When ZrPd2Cu (Pmmn, No. 59) is calculated with r²SCAN+SOC, the density of states N(E) averaged over approximately EF ± 0.4 eV is 0.408 states/eV per atom.

When a neutral Pt vacancy (site 4 of 4) in Pt4SSe4Te3 (Pm) (24-atom cell) is calculated with MVS, the density of states N(E) averaged over approximately EF ± 0.4 eV is 0.287 states/eV per atom.

We ran r2SCAN on AgInSe2 (C2/m, No. 12) and found that its density of states N(E) averaged over approximately EF ± 0.4 eV is 0.276 states/eV per atom.

When a Mo substitutional on Sc (Mo_Sc) (site 3 of 3) in Sc5S6 (C2/m, No. 12) (1 out of 15) is calculated with r²SCAN+rVV10, the density of states N(E) averaged over approximately EF ± 0.4 eV is 0.367 states/eV per atom.

We ran r²SCAN+SOC on La substituting for Sr in Sr2Ag4GaSn3 (C222) (1 in 6) and found that its density of states N(E) averaged over approximately EF ± 0.4 eV is 0.431 states/eV per atom.

We ran r²SCAN-L on the neutral Al vacancy (V_Al) in Hf3Au2CuAl3 (P31m, No. 157) (27-atom simulation cell) and found that its density of states N(E) averaged over approximately EF ± 0.4 eV is 0.460 states/eV per atom.

We ran OFR2 on Cu12As4PS15 (Cm, No. 8) and found that its density of states N(E) averaged over approximately EF ± 0.4 eV is 0.278 states/eV per atom.

When neutral interstitial Ba (Ba_i) in Ba5Sr4Ca4 (P-1, No. 2) (26-atom simulation cell) is calculated with r²SCAN+D4 (remark: doubtful: the cells may differ in a second way, such as a distortion that only some of them made, so their differences needn't come from the stated change), the density of states N(E) averaged over approximately EF ± 0.4 eV is 1.343 states/eV per atom.

When Pb substituting for Al in PdAl2 (Fm-3m) (12.5% Pb) is calculated with r²SCAN-L (remark: doubtful), the density of states N(E) averaged over approximately EF ± 0.4 eV is 0.393 states/eV per atom.

When a Zn substitutional on Pt (Zn_Pt) in Pt6Pd2B (Fm-3m, No. 225) (1 out of 24) is calculated with PBEsol, the density of states N(E) averaged over approximately EF ± 0.4 eV is 1.120 states/eV per atom.

We ran HSE06 on a Pb substitutional on Sn (Pb_Sn) (site 3 of 3) in Sn5BiSe6 (C2/m, No. 12) (1 out of 20) (remark: doubtful: the cells may differ in a second way, such as a distortion that only some of them made, so their differences needn't come from the stated change) and found that its density of states N(E) averaged over approximately EF ± 0.4 eV is 0.292 states/eV per atom.

We ran r²SCAN+SOC on a Bi substitutional on Y (Bi_Y) in YB6 (Pm-3m, No. 221) (1 out of 8) and found that its density of states N(E) averaged over approximately EF ± 0.4 eV is 0.139 states/eV per atom.

When an Ag substitutional on In (Ag_In) in Sc2Pd4ZnIn (R-3m, No. 166) (1 out of 4) is calculated with r2SCAN, the density of states N(E) averaged over approximately EF ± 0.4 eV is 0.527 states/eV per atom.

When the neutral Pd vacancy (V_Pd) (site 1 of 5) in La3TiPd12 (P4/mmm, No. 123) (32-atom simulation cell) is calculated with r²SCAN+SOC, the density of states N(E) averaged over approximately EF ± 0.4 eV is 0.268 states/eV per atom.

When Hf4Zr2C5 (R-3m, No. 166) is calculated with HSE06, the density of states N(E) averaged over approximately EF ± 0.4 eV is 0.310 states/eV per atom.

We ran HSE06 on a neutral H interstitial (H_i) in IrB (P6_3/mmc, No. 194) (32-atom simulation cell) and found that its density of states N(E) averaged over approximately EF ± 0.4 eV is 0.117 states/eV per atom.

We ran LDA on a neutral Mo vacancy (next to 6 S) in NbMo3S7Se (Cm) (24-atom cell) (remark: doubtful: the cell, or its vacuum, may be too small for this result) and found that its density of states N(E) averaged over approximately EF ± 0.4 eV is 0.189 states/eV per atom.

We ran HISS+SOC on IrAl3 (P6_3/mmc, No. 194) and found that its density of states N(E) averaged over approximately EF ± 0.4 eV is 0.159 states/eV per atom.

When neutral interstitial Zr (Zr_i) in Zr7In (Fm-3m, No. 225) (32-atom simulation cell) is calculated with r2SCAN, the density of states N(E) averaged over approximately EF ± 0.4 eV is 1.185 states/eV per atom.

When V2Pt3Se5Te5 (Cm, No. 8) is calculated with rVV10, the density of states N(E) averaged over approximately EF ± 0.4 eV is 0.510 states/eV per atom, the spin polarization around the Fermi energy is 37.78 % and the largest atomic spin magnetic moment is 1.158 μB.

When a neutral N interstitial (N_i) in Ti3Mo2Al (P4/mmm, No. 123) (24-atom simulation cell) is calculated with HSE06, the density of states N(E) averaged over approximately EF ± 0.4 eV is 0.656 states/eV per atom.

When MoSn3S4Te4 (Cm, No. 8) is calculated with PBEsol, the density of states N(E) averaged over approximately EF ± 0.4 eV is 0.493 states/eV per atom.

When La2Pd5Pt3Al6 (Pm, No. 6) is calculated with HSE06, the density of states N(E) averaged over approximately EF ± 0.4 eV is 0.353 states/eV per atom.

We ran r²SCAN+SOC on a Mo substitutional on Ti (Mo_Ti) (site 2 of 3) in TiTaC2 (R-3m, No. 166) (Mo doping level: 25%) and found that its density of states N(E) averaged over approximately EF ± 0.4 eV is 0.313 states/eV per atom.

We ran HSE06 on NbPt8 (I4/mmm) and found that its density of states N(E) averaged over approximately EF ± 0.4 eV is 0.656 states/eV per atom.

When a Ga substitutional on Si (Ga_Si) in CaPd2GeSi (I4mm, No. 107) (1 out of 5) is calculated with r2SCAN, the density of states N(E) averaged over approximately EF ± 0.4 eV is 0.491 states/eV per atom.

We ran r2SCAN on MnCoRh2Al4 (I4mm) (remark: doubtful) and found that its density of states N(E) averaged over approximately EF ± 0.4 eV is 0.326 states/eV per atom, its spin polarization around the Fermi energy is 0.73 % and its largest atomic spin magnetic moment is 2.683 μB.

We ran HSEsol on Mg2ZrRh (C2/m) and found that its density of states N(E) averaged over approximately EF ± 0.4 eV is 0.423 states/eV per atom.

When Sb substituting for Te (site 2 of 2) in Pt2SSe2Te (Pm) (1 in 4) is calculated with MS0, the density of states N(E) averaged over approximately EF ± 0.4 eV is 0.202 states/eV per atom.

We ran PBEsol on a Si substitutional on Sb (Si_Sb) (7-fold site) in Ba2SrSn2Sb4 (C2/m, No. 12) (1 out of 16) and found that its density of states N(E) averaged over approximately EF ± 0.4 eV is 0.342 states/eV per atom.

We ran r2SCAN on Ta4CuTe4Se4 (F-43m) and found that its density of states N(E) averaged over approximately EF ± 0.4 eV is 0.689 states/eV per atom.

When Nb substituting for Ta (site 3 of 5) in Ta5Ti3C8 (R3m) (6.67% Nb) is calculated with HSEsol, the density of states N(E) averaged over approximately EF ± 0.4 eV is 0.226 states/eV per atom.